First-principles data

Boltzmann equation in PET-MAD, on a structure that the potential relaxed and DFT didn't gives La2O2(SO4) (C2/c) (temperature: 300) a κC/(κP + κC) at room temperature (phonon BTE, ML potential) of 13 %, a 4-phonon scattering normalised by total scattering for heat-transporting modes at room temperature (phonon Boltzmann equation, MLFF) of 14 % and a phonon mean-free-path at a normalised accumulated thermal conductivity of 0.5 at room temperature (Peierls–Boltzmann equation, ML interatomic potential) of 9.3 nm. Boltzmann equation in PET-MAD, on a structure that the potential relaxed and DFT didn't predicts that ReAuP4 (C2/m) (temperature: 300) has a κC/(κP + κC) at room temperature (phonon BTE, ML potential) of 1 %, a 4-phonon scattering normalised by total scattering for heat-transporting modes at room temperature (phonon Boltzmann equation, MLFF) of 11 % and a phonon mean-free-path at a normalised accumulated thermal conductivity of 0.5 at room temperature (Peierls–Boltzmann equation, ML interatomic potential) of 31.0 nm. Boltzmann equation in PET-MAD, on a structure that the potential relaxed and DFT didn't predicts that Cs2Cu2SnS4 (C2) (temperature: 300) has a κC/(κP + κC) at room temperature (phonon BTE, ML potential) of 26 %, a 4-phonon scattering normalised by total scattering for heat-transporting modes at room temperature (phonon Boltzmann equation, MLFF) of 17 % and a phonon mean-free-path at a normalised accumulated thermal conductivity of 0.5 at room temperature (Peierls–Boltzmann equation, ML interatomic potential) of 5.9 nm. Boltzmann equation in PET-OMat, on a structure that the potential relaxed and DFT didn't gives Ho2Si2O7 (P21/c) (temperature: 300) a κC/(κP + κC) at room temperature (phonon BTE, ML potential) of 17 %, a 4-phonon scattering normalised by total scattering for heat-transporting modes at room temperature (phonon Boltzmann equation, MLFF) of 2 % and a phonon mean-free-path at a normalised accumulated thermal conductivity of 0.5 at room temperature (Peierls–Boltzmann equation, ML interatomic potential) of 20.1 nm. Boltzmann equation in PET-MAD, on a structure that the potential relaxed and DFT didn't gives AgIn2S3Br (Imm2) (temperature: 300) a κC/(κP + κC) at room temperature (phonon BTE, ML potential) of 26 %, a 4-phonon scattering normalised by total scattering for heat-transporting modes at room temperature (phonon Boltzmann equation, MLFF) of 14 % and a phonon mean-free-path at a normalised accumulated thermal conductivity of 0.5 at room temperature (Peierls–Boltzmann equation, ML interatomic potential) of 17.6 nm. Boltzmann equation in PET-MAD, on a structure that the potential relaxed and DFT didn't gives marcasite RuP2 (temperature: 300) a κC/(κP + κC) at room temperature (phonon BTE, ML potential) of 0.0 %, a 4-phonon scattering normalised by total scattering for heat-transporting modes at room temperature (phonon Boltzmann equation, MLFF) of 5 % and a phonon mean-free-path at a normalised accumulated thermal conductivity of 0.5 at room temperature (Peierls–Boltzmann equation, ML interatomic potential) of 51.3 nm. Boltzmann equation in PET-MAD, on a structure that the potential relaxed and DFT didn't predicts that AcBr2F (P21/m) (temperature: 300) has a κC/(κP + κC) at room temperature (phonon BTE, ML potential) of 6 %, a 4-phonon scattering normalised by total scattering for heat-transporting modes at room temperature (phonon Boltzmann equation, MLFF) of 8 % and a phonon mean-free-path at a normalised accumulated thermal conductivity of 0.5 at room temperature (Peierls–Boltzmann equation, ML interatomic potential) of 17.9 nm. Boltzmann equation in PET-MAD, on a structure that the potential relaxed and DFT didn't predicts that Li3LuP2 (P-3m1) (temperature: 300) has a κC/(κP + κC) at room temperature (phonon BTE, ML potential) of 7 %, a 4-phonon scattering normalised by total scattering for heat-transporting modes at room temperature (phonon Boltzmann equation, MLFF) of 10 % and a phonon mean-free-path at a normalised accumulated thermal conductivity of 0.5 at room temperature (Peierls–Boltzmann equation, ML interatomic potential) of 45.6 nm.